Computed values

We ran r2SCAN on Hf2GeN in P63/mmc and found that its lattice constant a is 3.244 Å, its lattice constant c is 13.32 Å, its density is 12.14 g/cm³, its mean distance to the nearest neighbour is 2.389 Å and its shortest distance between two atoms is 2.252 Å.

When a neutral vacant Si site in Zr6MnSi2 in P31m (27-atom cell, from the pure elements) is calculated with SCAN+rVV10 (remark: doubtful: it includes the strain energy of another functional's geometry), the defect formation energy is 3.52 eV.